Simulation summary

- bilayer of ZrSSe (Se-Zr-S from the bottom) on SnSe₂ in AbC CaB stacking, sites lettered from the bottom, anions in capitals, strained to a common lattice: rev-vdW-DF2 (remark: not checked against measurements; sensitive to the choice of valence shells) energy relative to AbC AbC stacking 87.96 meV per unit cell, interlayer spacing between the facing atomic planes 3.639 Å